compound & space group & method & absorption cross section per particle volume (C$_{abs}$/V) for a small sphere immersed in water, 400 to 700 nm [μm²/μm³] & absorption cross section per particle volume (C$_{abs}$/V) for a small sphere immersed in water, 700 to 1350 nm [μm²/μm³] \\
\hline
Mg$_2$Pt$_9$Zn & P4/mmm, no. 123 & r2SCAN & 14 & 3.8 \\
SrMgPd$_2$Ga$_4$ & R-3m, no. 166 & r2SCAN & 20 & 6.4 \\
Sc4SnSe3 & I4/mmm & r2SCAN & 18 & 12 \\
SrRhIr & Imma, no. 74 & r2SCAN & 17 & 2.9 \\
ordered Mg$_{0.5}$Zn$_{0.5}$Zr$_3$ & P4/mmm, no. 123 & r2SCAN & 15 & 4.0 \\
Ca$_2$MgPt$_3$Si$_4$ & P-4m2, no. 115 & r2SCAN & 30 & 5.9 \\
Y$_2$HfNiCu$_2$Al$_3$ & Amm2, no. 38 & r2SCAN & 16 & 6.3 \\
SrIrAl & P4/nmm & r2SCAN & 19 & 4.3 \\
Sr$_2$Rh$_4$ZnSn$_3$ & P-4m2, no. 115 & r2SCAN & 24 & 5.8 \\
SrCu$_2$SeS & Cmcm, no. 63 & r2SCAN & 12 & 2.8 \\
HfZrAu4 & P4/mmm & r2SCAN & 12 & 5.4 \\
Hf$_2$CoRh & P4/mmm, no. 123 & r2SCAN & 14 & 7.9 \\
CaNi$_2$Si$_3$ & C2/m, no. 12 & r2SCAN & 17 & 6.1 \\
Au$_4$HgP$_{10}$ & R3m, no. 160 & r2SCAN & 6.4 & 7.7 \\
LaRuZn & P-62m, no. 189 & r2SCAN & 13 & 3.1 \\
ZrIrAl & Amm2 & r2SCAN & 14 & 4.5 \\
BaFe$_2$Ga$_9$ & P6/mmm, no. 191 & r2SCAN & 9.0 & 2.8 \\
TaNb2C2 & Immm & r2SCAN & 12 & 4.9 \\
Y2Rh4Ga5 & Fmmm & r2SCAN & 17 & 6.0 \\
Cu$_2$HgSnTeSe$_3$ & Cm, no. 8 & r²SCAN+rVV10 & 10 & 4.7 \\
Nb6FeAl2 & P-62m & r2SCAN & 11 & 3.9 \\
Ca2Pd4AgSn3 & P-4m2 & r2SCAN & 34 & 4.6 \\
La$_2$Pt$_8$As & Amm2, no. 38 & r2SCAN & 16 & 4.1 \\
LaScPt$_2$ & Amm2, no. 38 & r2SCAN & 15 & 8.3 \\